Simulation summary

compound	space group	system	method	electronic density of states near the Fermi level (within about 0.4 eV) [states/eV per atom]
Mg₆GaSb (magnesium gallium antimonide)	Pmm2	neutral Mg antisite on the Sb site, cell size N_atoms = 32	PBE	0.439